1. Ba2Zn2Ga3 (C2/m): r²SCAN mean atoms-in-molecules (AIM) basin volume for Ba 31.0 Å^3, mean atoms-in-molecules (AIM) basin volume for Zn 24.4 Å^3, mean atoms-in-molecules (AIM) basin volume for Ga 25.5 Å^3
2. V2MoCr (R-3m): r²SCAN unscreened Drude plasma energy 5.19 eV, minimum unscreened plasma energy over polarizations 4.81 eV, lowest plasmon frequency 10.82 eV, percentage of solar radiation absorbed by an opaque slab 36 %, T_vis of a 10 nm film 13 %, bandwidth of hyperbolic dispersion 0.00 eV
3. BaMnNiAs2 (I-4m2): HSE theoretical energy gap 0.00 eV
4. Au2AgPS4 (I222): HSE theoretical minimum direct band gap 2.20 eV, theoretical energy gap including spin-orbit interaction 1.90 eV, theoretical lowest direct bandgap including spin-orbit interaction 2.05 eV